Computed values

Crystal & Space group & Functional & Remark & Softest optical mode frequency at q = 0 (negative if unstable) [cm⁻¹] \\
\hline
Al2Au2U & Cmme & SevenNet-0 (machine-learned potential) & not the ground state & 37.32 \\
Sn3Ge2Si & I-4m2 & PET-OMat-S (machine-learned potential) & - & 49.64 \\